Task: estimate the DFT (r2SCAN) result for CaAg4Al4 (I4/m, No. 87).
Answer: real part of the dielectric constant at a wavelength of 633 nm -2.7 and dielectric loss factor ε″ at 633 nm wavelength 30